Computed values

ZrSi2-type HfSi2, Ge_Si defect (next to 4 Hf and 4 Si), 12.5% Ge
functional: PBEsol
electronic DOS in a window of about ±0.4 eV centered on the Fermi energy: 0.259 states/eV per atom

CuIrAl [Pmmm]
functional: PBE
electronic DOS in a window of about ±0.4 eV centered on the Fermi energy: 0.346 states/eV per atom